* CaAlGaSe4 [Ama2]: DFT-PBEsol V/N 24.4 Å³ per atom
* Cs2Rb4OTe2 [C2/m]: DFT-r2SCAN ρ 4.135 g/cc, average nearest-neighbor distance 3.000 Å, lattice parameter a 13.83 Å, lattice parameter b 8.029 Å, unit-cell parameter c 6.360 Å, interaxial angle β in the conventional cell 92.24 °
* CrSi2 [Fddd], +3% (001) biaxial strain, out-of-plane dimension fixed: r2SCAN+rVV10 (remark: doubtful: the gap is so narrow that the bands may be crossed or inverted) calculated electronic band gap 0.11 eV; vs experiment: unstrained CrSi2 (P6222): band gap 0.3 eV (approximate value)
* ordered Hg0.25Cd0.25Zn0.5Te [P-4m2]: PET-OMat-S (machine-learned potential) lowest q = 0 optical phonon frequency ν_opt (minus sign if imaginary) 27.77 cm-1, lattice thermal conductivity (κxx + κyy + κzz)/3 at 300 K 2.063 W m⁻¹ K⁻¹, lattice thermal conductivity perpendicular to the c axis at 300 K 2.392 W m⁻¹ K⁻¹, c-axis lattice thermal conductivity at 300 K 1.407 W m⁻¹ K⁻¹, mean phonon thermal conductivity κph at 300 K, excluding phonon-isotope scattering 2.088 W m⁻¹ K⁻¹
* IrCu [I41/amd]: LAK N(E) within ~0.2 eV of EF 0.894 states/eV per atom, average vF 2.972 10⁵ m/s
* Hf4Ti4BiAsSb2 [Amm2]: OFR2 formation energy from the elements -0.52 eV per atom
* BSe [P-3m1]: rVV10 lowest q = 0 optical phonon frequency ν_opt (minus sign if imaginary) 126.0 cm-1
* MgIr2Sn2 [P-3m1], +1.5% biaxial strain in the (11-20) plane, other dimensions held: DFT-r2SCAN (remark: without LO-TO splitting) highest phonon wavenumber at q = 0 (without LO–TO splitting) 285 cm-1
* ScInZnSe3 [Cmcm]: DFT-HSE06 V/N 25.2 Å³ per atom
* Pd2CuSn4 [R-3m], +1.6% biaxial strain in the (10-10) plane, other dimensions held: DFT-r2SCAN lowest q = 0 optical phonon frequency ν_opt (minus sign if imaginary) 46.25 cm-1
* W3N [P6322]: BEEF-vdW formation energy from the elements 0.03 eV per atom
* Ir2As2TeSe [P21]: DFT-r2SCAN ε(0) 20.5
* Cs2AuI [Fm-3m]: SevenNet-l3i5 (machine-learned potential) (remark: without LO-TO splitting) highest phonon wavenumber at q = 0 (without LO–TO splitting) 54 cm-1
* Au6BSn2 [Fm-3m], on the lattice of Ni6BSn2: DFT (LDA) (remark: doubtful) N(E) within ~0.2 eV of EF 0.314 states/eV per atom
* MgCO3 [P321], uniaxial [0001] strain of -1%: DFT-PBEsol elastic strain energy 0.536 meV/atom, uniaxial stress (+ tensile, − compressive) -1.434 GPa
* K4CdBi2 [R-3m]: PET-OMat-S (machine-learned potential) lowest q = 0 optical phonon frequency ν_opt (minus sign if imaginary) 19.93 cm-1